DFT results

VAlB₄ [Pmmm] by LAK → average volume per atom 8.1 Å³ per atom